Simulation summary

Within DFT-PBEsol, Rb2MnTe2 (Ibam) (at 8 GPa) is found to have a magnetic moment per atom of 1.00 μB/atom. Within DFT (r2SCAN), the Mn-Fe-Ni compound MnFe2Ni3 (P2/m, No. 10) is found to have a magnetic moment per atom of 1.90 μB/atom. Within DFT-PBEsol, a sheet of CoCrS2Br2 (+1% biaxial strain in its plane) is found to have a magnetic moment per atom of 0.49 μB/atom. Within PBE+U, Mn6BiO8 (Fm-3m) is found to have a magnetic moment per atom of 1.80 μB/atom.